{"formula": "cadmium gallium selenide", "sg": "P-42m, tetragonal", "case": "keeping the CdGa2S4 lattice", "measured": "unstrained CdGa2Se4 (I-4): static permittivity = 8.2 (along c)", "xc": "DFT (PBEsol)", "static dielectric constant": 11.0}